DFT results

Crystal & Symmetry & Case & Method & Remark & Result \\
\hline
MnNi$_{2}$ & - & thin film exposing the (110) face, around 8 Å in thickness & PBE & - & density of states within about 0.2 eV of the Fermi level 1.116 states/eV per atom; spin polarisation near the Fermi level -22.85 %; largest spin moment on one atom 3.881 μB \\
SnGe$_{2}$C$_{3}$ & Cc & P dopant on a C site (site 2 of 3), 1 of 18 replaced & r2SCAN & doubtful & substitution energy 1.52 eV \\
WMoSe$_{2}$Te$_{2}$ & P3m1 & neutral Se vacancy (next to 3 W), 24-atom simulation cell, +2.25% equibiaxial strain parallel to (0001) & rev-vdW-DF2 & - & mean outward shift of the defect site's first shell of neighbours -0.105 Å; largest shift of a host atom 0.129 Å \\
Co$_{2}$Cu(10$\bar{1}$0) & P$\bar{3}$m1 & thickness t = 10.7 Å & PBEsol & - & net magnetic moment 1.10 μB per atom \\
vacancy-ordered double perovskite Cs$_{2}$PtI$_{6}$ & - & Al dopant on a Pt site, 1 of 4 replaced & PET-OMat-S (machine-learned potential) & - & substitution energy -1.30 eV \\
SrCdZnAs$_{2}$(11$\bar{2}$0) & P3m1 & thickness t = 4.3 Å & HSE06@PBE & - & electron affinity 3.03 eV \\
ScInAl$_{2}$N$_{4}$ & I$\bar{4}$ & Pb dopant on an In site, 1 of 4 replaced & PET-OMat-S (machine-learned potential) & - & substitution energy 1.99 eV \\
LaAgCoGe$_{2}$(100) & I$\bar{4}$m2 & thickness t = 4.2 Å & PBEsol & - & density of states within about 0.2 eV of the Fermi level 0.725 states/eV per atom; largest spin moment on one atom 0.001 μB \\